1. HfZrS4 (P2/m), sheet, 1 layer: vdW-DF-cx (remark: doubtful: it includes the strain energy of another functional's geometry) energy of formation -1.7 eV/atom
2. TiGeSi (110) surface (F222), 6.3 Å slab: optB88-vdW density of states within about 0.2 eV of the Fermi level 0.484 states/eV per atom
3. TaTiSi2, (100) film, about 10 Å thick (on the ordered crystal's own axes), with Zr for the outermost Ti: PBE+rVV10L work function 4.0 eV
4. Pb4Se3S (Pm-3m): DFT-PBE volume 29 Å³/atom